CPbSiSn in P3m1, no. 156
functional: rev-vdW-DF2
volume: 20.9 Å³ per atom

LiS$_{3}$Sb in R3c, no. 161
functional: HSE06@PBE
computed band gap: 1.00 eV

AlGaMgS$_{4}$ in R3m, no. 160
functional: PBE
formation energy: -0.90 eV per atom

cadmium monoantimonide in Pbca, no. 61, +1.5% (001) biaxial strain
functional: vdW-DF-C09
energy relative to the unstrained cell: 2.906 meV/atom
mean in-plane stress, positive in tension: 1.076 GPa

MoS$_{3}$TeW in P3m1, no. 156, -1.5% (0001) biaxial strain
functional: LDA
volume: 18.1 Å³ per atom

Cd$_{3}$HgMg$_{2}$Te$_{6}$ in Cm, no. 8, +1% (100) biaxial strain
functional: PBE
electron effective mass: 0.08 electron masses

Li$_{2}$NbO$_{6}$Ta in R3, no. 146, +4.5% [1$\bar{1}$00] uniaxial strain
functional: PBE
computed smallest direct gap: 3.269 eV

BNi$_{6}$Si$_{2}$ in P$\bar{6}$2m, no. 189, -0.8% (10$\bar{1}$0) biaxial strain
functional: PBE
density of states within about 0.2 eV of the Fermi level: 0.457 states/eV per atom
energy relative to the unstrained cell: 1.183 meV/atom
mean in-plane stress, positive in tension: -2.268 GPa